First-principles data

Crystal, Space group, System, Functional, Remark, Result
Sc5AgSe8, I-4m2, "point defect Al_{Sc} (4-fold site), 1 in 10", PBEsol, -, a-axis length 7.820 Å; c lattice constant 11.08 Å; average distance from the impurity site to the 4 nearest atoms 2.439 Å; ΔV_atom/V_atom -1.635 %
YSc8, I4/mmm, -, r2SCAN, -, a-axis length 9.976 Å; c lattice constant 4.688 Å; density 3.193 g/cm³; average nearest-neighbor distance 3.263 Å; shortest interatomic distance 3.244 Å
Mg2Cd4S4TeSe, Cm, -, BEEF-vdW, doubtful: it includes the strain energy of another functional's geometry, MgCd2S2Te–MgCd2S2Se mixing energy (P3m1 endmembers as reference) 2.007 meV atom⁻¹
HfTaGe, P4/nmm, -, PBEsol, -, formation enthalpy -0.61 eV/atom
Hf4InC2Sb, P-6m2, -, PBEsol, -, formation enthalpy -0.80 eV/atom
HRhS2, Pmn21, "2D slab, 3 layers", TM, -, CBM depth below vacuum 4.73 eV
AlP3, -, "(10-11) film, about 10 Å thick, with In for the outermost Al", HISS, -, calculated bandgap 0.88 eV
AgCuSnTe3(010), P21/m, 6.4 Å film, HSE06, doubtful: this k-mesh is coarse for a metal, CBM depth below vacuum 4.76 eV
strontium orthogermanate, P21/c, "point defect Bi_{Sr} (8-fold site), 1 in 8", GAM, -, total spin magnetic moment of the cell 1 μB
MgSc3Pd2, -, "slab model of the (110) surface, about 12 Å thick, with Cd for the outermost Mg", vdW-DF-C09, -, vacuum work function 3.13 eV
B2 VRu, -, "point defect Fe_{V}, 25% Fe", BEEF-vdW, -, DOS within ~0.4 eV of EF 1.268 states/eV per atom; spin polarization around the Fermi energy -19.75 %; total spin magnetic moment of the cell 3.224 μB; maximum spin magnetic moment on a single atom 2.879 μB
Ni3Au4, I4/mmm, "Ga substituting for Au (13-fold site), 1 in 20", r2SCAN, doubtful, spin polarization around the Fermi energy -7.75 %
L10 CoPt, -, "point defect Mn_{Co}, 25% Mn", optB88-vdW, -, DOS within ~0.4 eV of EF 1.157 states/eV per atom; spin polarization around the Fermi energy -35.22 %; total spin magnetic moment of the cell 10.25 μB; maximum spin magnetic moment on a single atom 3.390 μB
Li3Ba2NbN4, C2/c, "neutral point defect V_{Nb}, 60-atom cell", HSE06, doubtful: a label or description may not fit the structure that was computed, calculated largest gap near EF 1.303 eV; calculated energy of the lowest unoccupied state relative to the highest occupied state 0.952 eV; total spin magnetic moment of the cell 5 μB; maximum spin magnetic moment on a single atom 0.936 μB
Hf3ZrTi2Ag6, Cmm2, -, HSE06, -, calculated bandgap 0.00 eV
YScAl2N4, R3m, -, r2SCAN, -, hole conductivity effective mass (directional harmonic mean) 0.434 m₀